First-principles data

compound & symmetry & case & theory & remark & result \\
\hline
gaseous AlEt3(NHMe2) & - & - & PBE0-D3(BJ) & - & Al-L bond length (L bound through C) 1.990 Å; Al-L bond length (L bound through N) 2.070 Å; intrinsic atomic orbital (IAO) charge of the central Al atom 1.01 e; Bader charge of the central Al atom 2.34 e \\
free-standing β-Ga2O3 (001) slab (C2/m phase) with 6 cation layers & - & indexed on a 12.2 × 3.0 × 5.8 Å cell, 2×1 cell, with 1 × (3 O replaced by 2 N) on each face per 37 Å² cell & r2SCAN+rVV10 & not checked against measurements & effective CN in cation plane 1, numbered from the surface inward and averaged over both faces 3.6; effective CN in cation plane 2, numbered from the surface inward and averaged over both faces 4.8; effective CN in cation plane 3, numbered from the surface inward and averaged over both faces 4.9 \\
H-containing amorphous SiBCN (8 at.% H, simulated as Si28B24N54C8H10) & - & reaction B-N + HF → B-F + H-N of one molecule with one B-N bond, at one 1.51 Å bond picked as typical, with the attacked B bonded to 2 N and 1 C, and the leaving N to 1 B and 2 Si at angles of 124° and 140° to the bond, at the transition state & r2SCAN+rVV10 & the glass is a bond-switching model; the attacked bond doesn't fully break & q_Bader(attacked B) 2.18 e; q_Bader(leaving N) -2.16 e; partial charge (Bader) on the molecule's F -0.77 e; net Bader charge on the transferring H 0.62 e \\
3-hexyne adsorbed on bare monoclinic WO3(001) & - & coverage 0.92 per nm², intact & r2SCAN+rVV10 & the gap nearly closes, so it's sensitive to the cell and method & Q_Bader(adsorbate), net 1.39 e; ΔE_vac on adsorption -1.38 eV \\
amorphous indium-gallium oxide (1:1 In:Ga) & - & O atom (neighbours In at 2.16 Å (which has 6 O), In at 2.16 Å (6 O), In at 2.22 Å (5 O), In at 2.32 Å (4 O); 3.7 Å from the defect) at an O vacancy (charge 0; the missing O was bonded to 4 In; nearest metals In at 1.7 Å, In at 2.1 Å, In at 2.5 Å, In at 2.6 Å and Ga at 3.8 Å), 1 eV broadening, energy scale calibrated to ZnO's measured peak & r2SCAN with a full core hole & not checked against measurements; a learned potential made the glass; includes a lasting rearrangement of the glass & peak absorption cross section at the oxygen K edge (1st peak out of 3) 1.10 Mb; O K-edge absorption cross section at the 2nd of 3 peaks 0.89 Mb; peak absorption cross section σ_peak at the oxygen K edge (3rd peak out of 3) 0.51 Mb \\
a-InGaZnO4 obtained at a quenching rate of 3 K ps⁻¹ & - & 14 O atoms (those within 4 Å of the defect) at an O vacancy (charge +2; the missing O was bonded to 3 In; nearest metals In at 1.9 Å, In at 2.3 Å, In at 2.3 Å, Ga at 3.0 Å and Ga at 3.5 Å) & r2SCAN meta-GGA & not checked against measurements; a learned potential made the glass; without the cell's charged background, about 0.2 eV higher per unit of positive charge & initial-state ⟨EB(defect) − EB(no defect)⟩ for the O 1s level of the same atoms 0.21 eV \\
gaseous PtBr⁺ & - & triplet, cation of: platinum monobromide & ωB97X-D3(BJ) & - & energy of zero-point vibrations 0.019 eV; vibrational frequency (harmonic) 302 cm⁻¹ \\
clean dimer-reconstructed Si(001)-2×1, four dimers per supercell & - & reaction SiH3CH3(g) → SiH2CH3* + H* (dissociative adsorption) at the two atoms of one dimer (bare Si and bare Si), 1.18 nm² cell & transition-state theory on r2SCAN+rVV10 & this method missed its lab check on barriers & base-10 logarithm of the rate constant (s⁻¹) at 800 °C, with the adsorbed state as the initial state 10.9; base-10 logarithm of the rate constant (s⁻¹) at 1000 °C, with the adsorbed state as the initial state 11.1 \\
Ag_2 adsorbed on F-covered α-cristobalite SiO2(101) (4.9 F/nm²) & - & lowest form found, unreacted with the surface & HSE06+D3(BJ)//r2SCAN+rVV10 & the same calculation in r2SCAN+rVV10 missed its lab check & cluster binding energy per atom vs. separated adatoms on the surface (positive = bound) 0.75 eV; adatom detachment energy (one atom, final state an isolated adatom) 1.50 eV; E_bind per atom, free-atom reference (positive = stable) 1.00 eV \\
amorphous HfO2 with 6.7 OH per nm² & - & reaction OH* + Si(nBu)(OH)3 → C4H11O3Si* + H2O (Si(nBu)(OH)3 = butyltrihydroxysilane), 1.19 nm² cell, gas at 10 Pa & transition-state theory on HSE06-D3(BJ)//r2SCAN+rVV10 & r2SCAN+rVV10 missed its lab check on sticking probabilities; a lower path may exist; one patch of a glass that a learned potential made; with estimated vibrations & log10 of the net turnover frequency in s⁻¹ at 150 °C, neglecting competing reactions 4.3; log10 of the net turnover frequency in s⁻¹ at 250 °C, neglecting competing reactions 4.3; log10 of the net turnover frequency in s⁻¹ at 350 °C, neglecting competing reactions 4.3; log10 of the net turnover frequency in s⁻¹ at 450 °C, neglecting competing reactions 4.2 \\
gaseous SnMe3Br⁻ & - & doublet, anion of: bromotrimethyltin & ωB97X-D3(BJ) & - & shortest distance from the central tin atom to a ligand carbon atom 2.170 Å; longest Sn(center)–C(ligand) distance 2.237 Å; Sn-Br internuclear distance 2.892 Å; minimum Br-Sn-C angle 92 °; max. bond angle Br-Sn-C 162 °; minimum bond angle θ(C–Sn–C) 99 ° \\
clean Si0.5Ge0.5(001)-2×1 & - & band of the bend of SiH bonded to two Cl and Si (the lower in wavenumber of 2 such; one mode per cell) at the reacting site after the step SiH2Cl2(g) → SiHCl2* + H* (at the two atoms of one dimer (bare Si and bare Si)), 2.5 nm² cell & DFT (PBEsol) & not checked against measurements; the product may have lower forms & out-of-plane IR intensity per cell 65 km/mol \\
amorphous Al2SiO5 & - & one Ar atom, at one cell's bottleneck, in a ring of 3 Al, 3 Si and 6 O atoms, centred 1.62 Å from the nearest atom of the undisturbed glass, closest contact Ar to O 2.43 Å & rev-vdW-DF2 on r2SCAN+rVV10 geometries & not checked against measurements; a learned potential made the glass; bonds of the glass change & permeation activation energy EP (maximum along the most favorable pathway through the glass, measured from the free gas) 3.11 eV; diffusion energy barrier ΔE_diff (top of the easiest pathway through the glass, with the lowest-energy site as zero) 3.26 eV \\
Al single atom + V_S(top) + V_S(bottom), nearest pair, in free-standing 1T-HfS2 monolayer & - & - & RPBE on r2SCAN+rVV10 geometries & not checked against measurements & trans-sheet penetration energy barrier measured from the as-landed position 1.05 eV \\
gas-phase dissociative electron attachment e⁻ + Nb(O)Me2 → NbMe2⁻ + O & - & - & ωB97M-V//ωB97X-D3(BJ) & not checked against measurements; a ground state's spin is unsure & thermochemical threshold at 0 K 7.08 eV \\
LaIrIn2 & Cmcm & r2SCAN structure, axes a < c < b & r2SCAN + Boltzmann transport with a constant mean free path & not checked against measurements & orbital contribution to the transverse MR ratio (3-axis avg., B·λ = 100 T·nm) 1.5 %; orbital contribution to the transverse MR ratio (3-axis avg., B·λ = 1000 T·nm) 40 %; orbital LMR at B × MFP = 100 T nm (mean of three axes) 0.57 %; orbital LMR at B × MFP = 1000 T nm (mean of three axes) 16 % \\